First-principles data

Formula, Symmetry, Case, Theory, Remark, Result, experiment
Sn4Pd(001), Ccce, slab thickness = 9.8 Å, PBE, -, γ_surf 0.6 J m⁻², -
Ge7C, P3m1, "Si_Ge defect (site 5 of 7), 1/28 substitution", PBEsol, -, DOS near EF (about ±0.4 eV) 0.140 states/eV per atom, -
Pt4SSe7, Pm, "sheet, 2 layers", LDA, -, calculated lowest direct band-gap energy E_dir 0.659 eV, -
CuAuLi4Sb2(11-20), R3m, slab thickness = 4.5 Å, PBEsol, -, γ_surf 0.5 J m⁻², -
AuCu3-type In3Y(111), -, slab thickness = 7.9 Å, PBEsol, -, electron work function 4.0 eV, -
lead(II) sulfite, P2_1/m, "Ga_Pb defect, 1/6 substitution", PBEsol, -, total spin moment per cell 1 μB, -
wurtzite indium(III) antimonide(11-20), -, slab thickness = 7.0 Å, PBE, -, γ_surf 0.3 J m⁻², -
3R-NbSe2, R3m, "sheet, 2 layers", MS2, -, DOS near EF (about ±0.2 eV) 0.851 states/eV per atom, -
PbHf2Si(100), Pmn2_1, slab thickness = 7.9 Å, HSE06, -, calculated band gap 0.0 eV, -
ordered Ga0.5Al0.5N(11-20), R3m, slab thickness = 6.3 Å, HSEsol, -, electron affinity χ 3.3 eV, -
AlGaNP, P3m1, "Ge_Al defect (3-fold site), 1/8 substitution", PBEsol, -, lattice parameter a 3.523 Å; unit-cell edge length c 11.46 Å; average distance from the dopant site to its 3 nearest neighbors 2.192 Å; ΔV_atom/V_atom 1.341 %, -
MoSeTe, P63mc, -, PET-OMAD-S (machine-learned potential), doubtful: it includes the strain energy of another functional's geometry, E_f -0.5 eV/atom, -
titanium, -, "(001) thin film, thickness ≈ 12 Å, Fe substituted for the outermost Ti", r2SCAN, -, electron work function 3.9 eV, -
LiI, -, "(110) film, about 10 Å thick, with Ag for the outermost Li", r2SCAN+D3(BJ), -, electron affinity χ 3.8 eV, -
AuCuSn2, P-3m1, -, PET-MAD-S 1.6 (machine-learned potential), without LO-TO splitting, maximum zone-center phonon frequency (no LO-TO splitting) 204 cm^-1, -
K2AgTaS4, Fddd, -, LAK, doubtful: it includes the strain energy of another functional's geometry, E_f -1.3 eV/atom, -
cuprite (dicopper oxide), -, "F_O defect, 1/8 substitution", PBEsol+D3(BJ), doubtful: it includes the strain energy of another functional's geometry, substitution energy E_sub 1.6 eV, -
hexagonal molybdenum monophosphide(11-20), -, slab thickness = 6.4 Å, PET-OMAD-S (machine-learned potential), -, γ_surf 2.5 J m⁻², -
rubidium fluoride, Fm-3m, -, HSE06@PBE, -, calculated band gap 8.1 eV, band gap 10.3 eV (NaCl structure)
Ru2Ir2CuAl3, I-4m2, "Ge substituting for Al (site 2 of 2), 16.7% Ge", WC, doubtful, DOS near EF (about ±0.4 eV) 0.660 states/eV per atom, -
ordered Ta0.5Nb0.5P, Imm2, -, PET-MAD-S 1.6 (machine-learned potential), -, lowest ω_opt(Γ) (< 0 if imaginary) 148.5 cm^-1, -
NbSiC2(11-20), P6_3mc, slab thickness = 6.4 Å, LDA, doubtful, electron work function 3.8 eV, -
BaNaP(10-10), P-62m, slab thickness = 13.6 Å, PBEsol, -, average nearest-neighbour interatomic distance 3.011 Å; slab thickness d between the centres of the outermost atoms 12.42 Å; minimum distance between any two atoms 2.846 Å, -
CdGa4As4Se, R3m, "(11-20) surface, 8.2 Å film", PBE+D3(BJ), -, calculated lowest direct band-gap energy E_dir 1.146 eV, -
α-stannous oxide, -, +0.5% biaxial strain in the (001) plane, r2SCAN+D3(BJ), -, DOS near EF (about ±0.4 eV) 0.029 states/eV per atom, -
HgCd2Te3, I-4m2, -, r2SCAN, -, lattice parameter a 4.652 Å; unit-cell edge length c 19.61 Å, -
PbSnPCl, P2/m, -, PBEsol, -, bulk modulus B0 48 GPa, -
CdPbI4, R-3m, "neutral v_I defect (next to 3 Cd), 24-atom supercell, elemental reference states", LDA, doubtful: it includes the strain energy of another functional's geometry, defect formation energy 3.0 eV, -
ordered In0.5Ga0.5P0.5As0.5, P-4m2, "Pb_Ga defect, (001) biaxial strain ε∥ = +1.5% (ordered-cell indexing), 1 of 8 sublattice sites", PET-OMAD-S (machine-learned potential), -, substitution energy E_sub 1.4 eV, -
mercuric telluride(110), F-43m, slab thickness = 11.5 Å, PBEsol, -, calculated lowest direct band-gap energy E_dir 0.372 eV, bulk HgTe (F-43m): band gap 0.0 eV (300 K)
ordered Mg0.5Cd0.5S, P3m1, "neutral v_S defect (next to 1 Cd and 3 Mg), 36-atom supercell, elemental reference states", PW91, doubtful: it includes the strain energy of another functional's geometry, defect formation energy 3.1 eV, -
Ta2W2CN3, P3m1, -, PET-OMat-S (machine-learned potential), -, E_f -0.6 eV/atom, -